Calculated properties

Crystal  Case  Theory  Remark  Solute segregation energy, referenced to a substitutional site in bulk Cu (negative values favour segregation) [eV]
Ag segregated at the Σ7 (321)[1̄11] symmetric tilt grain boundary in fcc Cu  substituted for Cu where the boundary is most open, one solute atom per 0.96 nm² of grain boundary  r2SCAN  this method missed its lab check  -0.56